Calculations on a neutral Si atom on In's site in clean (110) surface of InAs (1.57 nm² surface cell) with RPBE//r2SCAN+rVV10 (remark: r2SCAN+rVV10 missed its lab check; may include the trapping of the dopant's carrier) yield a segregation energy, 6th atomic layer → first (top) atomic layer (negative = favourable) of -0.22 eV, an E_seg (layer 6 → layer 2), negative if favorable of -0.17 eV, a segregation energy, 6th atomic layer → 3rd atomic layer (negative = favourable) of -0.11 eV and an E_seg(6→4), negative = favourable of -0.02 eV. With RPBE//r2SCAN+rVV10, we obtain for a neutral As atom on Sb's site in clean (110) surface of InSb (1.80 nm² surface cell) (remark: r2SCAN+rVV10 missed its lab check) a segregation energy, 6th atomic layer → first (top) atomic layer (negative = favourable) of 0.13 eV, an E_seg (layer 6 → layer 2), negative if favorable of 0.00 eV, a segregation energy, 6th atomic layer → 3rd atomic layer (negative = favourable) of 0.06 eV and an E_seg(6→4), negative = favourable of -0.01 eV. With RPBE//r2SCAN+rVV10, we obtain for a neutral Mg atom on Ga's site in clean (110) surface of GaP (1.25 nm² surface cell) (remark: r2SCAN+rVV10 missed its lab check) a segregation energy, 6th atomic layer → first (top) atomic layer (negative = favourable) of -0.17 eV, an E_seg (layer 6 → layer 2), negative if favorable of -0.19 eV, a segregation energy, 6th atomic layer → 3rd atomic layer (negative = favourable) of -0.02 eV and an E_seg(6→4), negative = favourable of -0.01 eV. With r2SCAN+rVV10, we obtain for a neutral Y atom on In's site in clean InN(10-10) (1.61 nm² cell) (remark: this method missed its lab check) a segregation energy, 6th atomic layer → first (top) atomic layer (negative = favourable) of -0.36 eV, an E_seg (layer 6 → layer 2), negative if favorable of -0.10 eV, a segregation energy, 6th atomic layer → 3rd atomic layer (negative = favourable) of 0.03 eV and an E_seg(6→4), negative = favourable of 0.01 eV. With r2SCAN+rVV10, we obtain for a neutral Bi atom on Sb's site in clean (110) surface of InSb (1.80 nm² surface cell) (remark: this method missed its lab check) a segregation energy, 6th atomic layer → first (top) atomic layer (negative = favourable) of -0.26 eV, an E_seg (layer 6 → layer 2), negative if favorable of -0.02 eV, a segregation energy, 6th atomic layer → 3rd atomic layer (negative = favourable) of -0.03 eV and an E_seg(6→4), negative = favourable of 0.00 eV. With r2SCAN+rVV10, we obtain for a neutral Mg atom on Al's site in clean AlAs(110) (1.36 nm² cell) (remark: this method missed its lab check; may include the trapping of the dopant's carrier) a segregation energy, 6th atomic layer → first (top) atomic layer (negative = favourable) of -0.61 eV, an E_seg (layer 6 → layer 2), negative if favorable of -0.14 eV, a segregation energy, 6th atomic layer → 3rd atomic layer (negative = favourable) of -0.05 eV and an E_seg(6→4), negative = favourable of -0.01 eV. With ωB97M-V//r2SCAN+rVV10, we obtain for a neutral N atom on P's site in clean (110) surface of InP (1.47 nm² surface cell) (remark: r2SCAN+rVV10 missed its lab check) a segregation energy, 6th atomic layer → first (top) atomic layer (negative = favourable) of 0.05 eV, an E_seg (layer 6 → layer 2), negative if favorable of -0.20 eV, a segregation energy, 6th atomic layer → 3rd atomic layer (negative = favourable) of 0.10 eV and an E_seg(6→4), negative = favourable of -0.02 eV. Calculations on a neutral Y atom on Al's site in clean (10-10) surface of AlN (1.23 nm² surface cell) with HSE06-D3(BJ)//r2SCAN+rVV10 (remark: r2SCAN+rVV10 missed its lab check) yield a segregation energy, 6th atomic layer → first (top) atomic layer (negative = favourable) of -2.23 eV, an E_seg (layer 6 → layer 2), negative if favorable of -0.33 eV and an E_seg(6→4), negative = favourable of -0.09 eV. Calculations on a neutral Te atom on P's site in clean (110) surface of InP (1.47 nm² surface cell) with r2SCAN+rVV10 (remark: this method missed its lab check; may include the trapping of the dopant's carrier) yield a segregation energy, 6th atomic layer → first (top) atomic layer (negative = favourable) of -1.38 eV, an E_seg (layer 6 → layer 2), negative if favorable of -0.57 eV, a segregation energy, 6th atomic layer → 3rd atomic layer (negative = favourable) of -0.44 eV and an E_seg(6→4), negative = favourable of -0.21 eV. Calculations on a neutral C atom on As's site in clean GaAs(110), strained by −3.0% in its plane (1.27 nm² cell) with HSE06-D3(BJ)//r2SCAN+rVV10 (remark: r2SCAN+rVV10 missed its lab check; its electronic state is in doubt) yield a segregation energy, 6th atomic layer → first (top) atomic layer (negative = favourable) of 0.26 eV, an E_seg (layer 6 → layer 2), negative if favorable of -0.10 eV, a segregation energy, 6th atomic layer → 3rd atomic layer (negative = favourable) of 0.17 eV and an E_seg(6→4), negative = favourable of -0.04 eV. With rev-vdW-DF2//r2SCAN+rVV10, we obtain for a neutral Ge atom on In's site in clean (10-10) surface of InN (1.61 nm² surface cell) (remark: r2SCAN+rVV10 missed its lab check) a segregation energy, 6th atomic layer → first (top) atomic layer (negative = favourable) of -0.03 eV, an E_seg (layer 6 → layer 2), negative if favorable of -0.66 eV, a segregation energy, 6th atomic layer → 3rd atomic layer (negative = favourable) of 0.04 eV and an E_seg(6→4), negative = favourable of -0.13 eV.